Computed values

| crystal | symmetry | case | functional | remark | result |
|---|---|---|---|---|---|
| gas-phase dissociation Rh(acac)2⁻ → Rh(acac) + acac⁻ | - | acac: acetylacetonato | ωB97M-V//ωB97X-D3(BJ) | not checked against measurements; a ground state's spin is unsure; spin-contaminated | energy change on dissociation at 0 K 2.66 eV |
| free-standing (111) slab of polar orthorhombic (Pca21) HfO$_2$ with 5 cation layers | - | polar axis: c, in-plane lattice: relaxed, reference area: as cut, adsorbates: none | LDA on r2SCAN+rVV10 geometries | not checked against measurements | polymorph energy of the bulk from which the slab was cut, measured from the monoclinic (P21/c) bulk 48.6 meV per cation; vacuum level difference between the polar faces (positive minus negative) -2.17 eV |
| Cu(CH$_3$C(O)CHC(CH$_2$)O)* → Cu* + CH$_3$C(O)CHC(CH$_2$)O* on Cu(111) | - | - | RPBE//rev-vdW-DF2 | - | activation energy from the adsorbed reactant 0.69 eV |
| gaseous CoOI2 | - | name: diiodooxocobalt | ωB97M-V//ωB97X-D3(BJ) | a ground state's spin is unsure | I 5p character of the vertically ionized orbital 90 %; Co 3d character of the vertically ionized orbital 6 %; r$_{rms}$ (ionized orbital, vertical ionization) 2.3 Å |
| amorphous mixed oxide of indium, gallium and zinc in the atomic proportions 2:1:1 | - | O atom (bonded to 3 In and 1 Zn at 2.01 to 2.21 Å), defect-free quenched configuration #3 | HSE06 on r2SCAN geometries | such values missed their lab check; a learned potential made the glass | ¹⁷O quadrupolar coupling constant C_Q 4.49 MHz |
| H$_2$PO$_4$⁻-mediated Si–O bond scission in the SiO$_2$ model cluster Si(OSiH$_3$)F$_2$-OSiH$_3$ in water | - | 3 added explicit waters, c(etchant) = 1 mol/L, along the associative path | ωB97M-V/C-PCM//B3LYP-D4 | this method missed its lab check; the change with temperature is unreliable | log10(k$_{Eyring}$/s⁻¹) per bond at 80 °C with 1 mol/L etchant 5.3; log10(k$_{Eyring}$/s⁻¹) per bond at 160 °C with 1 mol/L etchant 4.6 |
| low-density a-InGaZnO$_4$ model with ρ = 5.24 g·cm⁻³ | - | Ga atom (bonded to 5 O; 3.62 Å from the defect) at an O vacancy holding one H (charge -1; as H on metal; the missing O was bonded to 1 Ga and 2 Zn; nearest metals Zn at 1.6 Å, Ga at 1.7 Å, Zn at 2.1 Å, Zn at 2.8 Å and Zn at 3.7 Å) | r2SCAN | such values missed their lab check; a learned potential made the glass; it may ionize in a larger cell; metals trap two of the electrons, and in HSE06 such forms are almost never as stable as charge +1 | nuclear quadrupole coupling constant C_Q of ⁷¹Ga -10.2 MHz; η$_Q$ 0.64 |
| gaseous MoF5(NHtBu)⁻ | - | doublet, anion of: (tert-butylamido)pentafluoromolybdenum | ωB97X-D3(BJ) | - | minimum center–ligand bond length r(Mo–F) 1.877 Å; largest Mo–F separation between centre and ligand 1.949 Å; Mo–N distance 1.932 Å; smallest ∠(F–Mo–F) 86 deg; widest angle at molybdenum between two Mo–F bonds 177 deg; min ∠F-Mo-N 85 deg |
| amorphous SiO$_2$ with 4.1×10¹⁴ OH/cm² | - | reaction O-H* + Zr(NMe2)4 → O-Zr(NMe2)3* + HNMe2 (Zr(NMe2)4 = tetrakis(dimethylamido)zirconium) at a full inhibitor layer of acetic acid (bound by AcOH + OH* → C2H3O2* + H2O; 3.4 per nm²), supercell area of 1.45 nm² | HSE06-D3(BJ)//r2SCAN+rVV10 | not checked against measurements; one patch of a glass that a learned potential made; the slab has a lower form | energy of the adsorbed products relative to the separated reactants -1.11 eV; energy of the separated products relative to the separated reactants -1.03 eV |
| InGaZnO$_4$ (R3m) containing 1.4×10²¹ cm⁻³ of Nb_Ga defects (11.1% of Ga sites) | - | crystal with separate Ga and Zn layers, neutral dopants in a periodic supercell, undoped r2SCAN lattice parameters, C$_s$ site symmetry, without SOC | TASK on r2SCAN geometries | not checked against measurements; another form is close in energy, and other methods may prefer it | electron Fermi energy (E$_F$ − E$_c$) with the donors replaced by host atoms and their electrons compensated by jellium 1.261 eV |
| pre-reaction complex of the gas-phase ligand exchange ReF$_6$ + Al(CH$_3$)$_3$ → Re(CH$_3$)F$_5$ + Al(CH$_3$)$_2$F | - | spin multiplicity 2 | r2SCAN-D4//ωB97X-D3(BJ) | not checked against measurements; strong spin-orbit coupling is left out | ΔH(298 K) relative to separated reactants -34.9 kJ mol⁻¹ |
| amorphous SiCN:H dielectric whose H atomic fraction is 39% (represented by Si$_{36}$N$_{22}$C$_{28}$H$_{54}$) | - | reaction Si-C + H2 → Si-H + H-C of one molecule with one Si-C bond, a single 1.95 Å bond, picked for its low TS energy, between the attacked Si (bound to 2 N, 2 C) and the leaving C (bound to 1 H, 3 Si, angles to the bond 85°, 108°, 122°) | PBE0-D3(BJ) on r2SCAN+rVV10 geometries | the same calculation in r2SCAN+rVV10 missed its lab check on reaction energies; the glass is a bond-switching model | net reaction energy E$_{rxn}$ (reference: molecule in vacuum and empty glass matrix, negative values favorable) -0.58 eV |
| β-Si$_3$N$_4$(0001) terminated with 6.0 NH$_2$ and 6.0 NH groups per nm² | - | reaction N-H* + SiH(NMe2)3 → N-SiH(NMe2)2* + HNMe2 (first ligand exchange), surface supercell of 1.50 nm² | rev-vdW-DF2//r2SCAN+rVV10 | not checked against measurements | adsorption energy prior to reaction, negative for binding -0.54 eV; overall reaction energy, from separated reactants to separated products -0.40 eV; reaction energy excluding product desorption (separated reactants to adsorbed products) -0.74 eV; product desorption energy 0.34 eV |
| gaseous CF3SO3H⁻ | - | doublet, in loosely held pieces, anion of: trifluoromethanesulfonic acid | ωB97X-D3(BJ) | - | algebraically smallest Hirshfeld charge of an individual fluorine atom -0.32 e; most positive F net atomic charge by Hirshfeld partitioning -0.09 e; Hirshfeld partial charge on carbon 0.05 e; Hirshfeld partial charge on sulfur 0.41 e; lowest Hirshfeld spin population (N$_α$ − N$_β$) on one F atom 0.00; most positive spin population of an individual fluorine atom from Hirshfeld analysis 0.10 |
| wurtzite Al$_{0.75}$Sc$_{0.25}$N with 8.33% B on the cation sublattice | - | (0001)-oriented film at -2% biaxial strain, single Al$_{32}$Sc$_{12}$B$_4$N$_{48}$ special quasirandom structure, monodomain | LDA | not checked against measurements | piezoelectric tensor component e$_{33}$ 1.96 C/m2; piezoelectric tensor component e$_{31}$ -0.63 C/m2; piezoelectric tensor component e$_{15}$ -0.43 C/m2; effective e$_{31}$ of a clamped film -1.54 C/m2 |
| N-doped antipolar Pbca ZrO$_2$ (6.25% of anion sites) with charge-compensating vacancies on 3.12% of the O sites | - | Zr$_{32}$O$_{58}$N$_4$ periodic cell, no epitaxial constraint, relaxed lattice | LDA | not checked against measurements; the polar phase is strongly distorted; a more distorted form of the stress-free polar phase is lower | relative energy with respect to the ferroelectric Pca2_1 phase -17.7 meV per formula unit |
| BH$_3$ adsorbed on a (0001) ruthenium surface already carrying 2.5 acetylacetonate groups per square nanometer | - | 1.59 nm² cell, acac: acetylacetonate | r2SCAN+rVV10//rev-vdW-DF2 | the same calculation in rev-vdW-DF2 missed its lab check on clean surfaces; the clean surface's cell may differ in width | coverage-induced change in adsorption energy from the clean surface (positive if weaker) 0.11 eV |
| adsorbate-free (0001) surface of alpha-phase Al$_2$O$_3$ | - | etch step PF3(g) → F (on 1 Al) + PF2 (on 1 Al and 1 O) (PF3 breaking its P-F bond), in-plane cell area of 1.37 nm² | r2SCAN+rVV10 | charges from the smooth valence density | Bader charge on the reacting O in the TS -1.54 e; Bader charge on the reacting Al in the TS 2.48 e; Bader charge on the reacting P in the TS 2.21 e; Bader charge on the reacting F in the TS -0.80 e |
| zinc-blende GeSi | F$\bar{4}$3m | substitutional boron impurity at the germanium site (B$_\text{Ge}$), ordered structure, -1 charge state, defect concentration 1×10²⁰ cm⁻³, electron-phonon scattering neglected | PBEsol (partly with r2SCAN force constants) + T-matrix and Boltzmann transport | the same calculation in r2SCAN missed its lab check on dopants that give free carriers; the real, disordered material conducts heat much less well | lattice contribution to thermal conductivity at 300 K including boundary scattering with L$_b$ = 20 nm 7.35 W m⁻¹ K⁻¹; lattice contribution to thermal conductivity at 300 K including boundary scattering with L$_b$ = 100 nm 16.0 W m⁻¹ K⁻¹; lattice contribution to thermal conductivity at 300 K including boundary scattering with L$_b$ = 1000 nm 34.7 W m⁻¹ K⁻¹ |
| the reaction Cu(acac)2* → Cu(acac)* + acac* on Al-terminated θ-CuAl2(001) precovered with 2.7 CH3CH(CH2)CH3 per nm² | - | 1.83 nm² cell, acac: acetylacetonate | RPBE//rev-vdW-DF2 | the surface itself rearranges; the layer rearranges into a higher form than its reference, and a lower one may exist; the search may have missed a lower arrangement of the layer; the clean surface's value is doubtful | change in transition-state energy from the clean surface, with both energies relative to the gas 1.79 eV |
| Σ21 (111) twist grain boundary in fcc Ir | - | - | RPBE | not checked against measurements | ideal work of separation 3.39 J m⁻² |
| the gas-phase reaction TeMe(OtBu) → TeMe + OtBu | - | - | CCSD(T)//PBE0-D3(BJ) | not checked against measurements; spin-orbit coupling is treated only roughly | bond dissociation enthalpy, ΔH_298 223.5 kJ mol⁻¹ |
| gas-phase DI channel e⁻ + PH$_2$I → 2e⁻ + PH$_2$⁺ + I | - | - | CCSD(T)//ωB97X-D3(BJ) | not checked against measurements | thermodynamic threshold energy at 0 K 11.85 eV |
| amorphous mixed oxide of indium, gallium and zinc in the atomic proportions 5:1:3 | - | Zn atom (bonded to 4 O; 2.33 Å from the defect) at interstitial H (charge -1; as H on metal; nearest metals In at 1.8 Å, In at 2.1 Å, Zn at 2.3 Å, In at 3.2 Å and In at 3.3 Å) | LAK on r2SCAN geometries | such values missed their lab check; a learned potential made the glass; usually not the lowest form at this charge; includes a lasting rearrangement of the glass | QCC C_Q for Zn-67 -24.4 MHz |
| Re at the Σ9 (221)[1-10] symmetric tilt grain boundary in bcc Mo | - | one solute atom per 0.89 nm² | r2SCAN | not checked against measurements | FS segregation energy with the solute in its most stable site on either fracture surface, substitutional site in bulk Mo as zero (negative = bound) -0.19 eV |
| C substituting for Si at the Σ5 (210)[001] symmetric tilt grain boundary in fluorite NiSi2 | - | most stable site, one solute atom per 1.30 nm² | r2SCAN | - | smallest C-Si spacing around the C solute 1.92 Å; smallest C-Ni spacing around the C solute 2.03 Å; QTAIM charge of the C solute -2.67 e; Hirshfeld magnetic moment on the C solute atom 0.00 Bohr magnetons; Voronoi cell volume of the C solute 11.5 Å^3 |
| gaseous Fe(acac)3 | - | acac: acetylacetonato | PBE0-D3(BJ) | a ground state's spin is unsure | molecular dipole moment 0.39 D; ε$_{HOMO}$ -6.39 eV; calculated HOMO/LUMO gap, ΔE$_H$-L 3.95 eV; zero-point vibrational energy 890.7 kJ mol⁻¹; S°(298 K) 743 J/(mol K); harmonic frequency of the strongest IR band 1649 cm^-1 |
| the gas-phase silylation Zn(CH3)2 + Si2H6 → Zn(SiH3)(CH3) + SiH3CH3 | - | - | ωB97X-D3(BJ) | - | distance between the Zn and C atoms of the reacting bond in the first reactant 1.94 Å; Mayer bond order of the first reactant's reacting zinc–carbon bond 1.01; Hirshfeld charge of Zn in the first reactant 0.48 e; r_Si–Si (reacting bond, reactant 2) 2.33 Å; bond order (Mayer) of the second reactant's Si-Si bond involved in the reaction 0.95; Hirshfeld charge q(Si) at the reaction centre of the second reactant 0.2 e |
| gas-phase ion-pair dissociation e⁻ + LaOBr → LaO⁺ + Br⁻ + e⁻ | - | - | CCSD(T)//ωB97X-D3(BJ) | not checked against measurements | thermodynamic threshold energy at 0 K 6.17 eV |
| interstitial hydrogen in amorphous indium gallium zinc oxide (In:Ga:Zn = 3:1:1) | - | simulation cell of 168 atoms, sample ID 2 | r2SCAN | a learned potential made the glass; not checked against measurements; the RPA puts such levels lower in energy | (+1/-1) transition level below the conduction band minimum (most stable site for each charge state, hydride only for charge -1) -1.30 eV |
| Rh$_2$Si | Pnma | r2SCAN-relaxed structure, b < a < c | PBEsol | - | a-axis ρ₀λ figure of merit in the constant-mean-free-path approximation 14.7 ×10⁻¹⁶ Ω m²; product of bulk resistivity and electron mean free path for current along b, with constant mean free path 15.8 ×10⁻¹⁶ Ω m²; ρ₀λ product along c (constant mean free path approximation) 11.3 ×10⁻¹⁶ Ω m²; ρ$_{0λ}$ from the directionally averaged conductivity in the constant-mean-free-path approximation 13.6 ×10⁻¹⁶ Ω m² |
| manganese at a Σ5 coincidence-site-lattice symmetric tilt boundary in fcc Rh, (210) plane and [001] tilt axis | - | taking the place of rhodium atoms, 1.24 solute atoms per square nanometre | r2SCAN | - | minimum Mn-Rh internuclear distance 2.78 Å; QTAIM (Bader) atomic charge of the Mn solute 0.91 e; dilation normal to the GB plane relative to the clean GB 0.01 Å; Mn dopant magnetic moment 4.05 Bohr magnetons |